DFT results

At the RPBE//r2SCAN+rVV10 level, the reaction O(surface) + Br2(g) → 2 Br(surface) + 1/2 O2(g) on initially bare monoclinic HfO$_2$ ($\bar{1}$11) surface after exchanging 1.5 O nm⁻² for 2 Br apiece (1.31 nm² cell) (remark: not checked against measurements) shows a mean reaction energy (from zero up to this coverage) of 0.22 eV. At the r2SCAN+rVV10 level, the reaction 1/2 H2(g) → H(surface) on initially unpassivated aluminum (110) surface with hydrogen adsorbed to an areal density of 17.8 atoms/nm² (0.90 nm² cell) (remark: this method missed its lab check; a rebuilt layer, which a real surface needn't reach) shows a mean reaction energy (from zero up to this coverage) of 0.00 eV and a mean reaction energy (from 13.3 per nm² up to this coverage) of 0.08 eV. According to RPBE//r2SCAN+rVV10, the reaction 1/2 F2(g) → F(surface) on initially unpassivated copper (111) surface with fluorine adsorbed to an areal density of 1.5 atoms/nm² (0.66 nm² cell) (remark: r2SCAN+rVV10 missed its lab check) has a mean reaction energy (from zero up to this coverage) of -2.43 eV. At the rev-vdW-DF2//r2SCAN+rVV10 level, the reaction H(surface) + 1/2 Br2(g) → Br(surface) + 1/2 H2(g) on H-passivated Si(111) (one H per top Si atom) in which 5.2 H/nm² have been swapped for Br (1.15 nm² cell) (remark: r2SCAN+rVV10 missed its lab check on metals) shows a mean reaction energy (from zero up to this coverage) of -1.33 eV.